In₃Te₄ (P-43m) was studied in DFT (r2SCAN), where its density of states N(E) averaged over approximately E_F ± 0.4 eV equals 0.528 states/eV per atom.